DFT results

At the LDA level, InNi₆Te₂ in No. 107 shows a formation enthalpy of -0.17 eV per atom.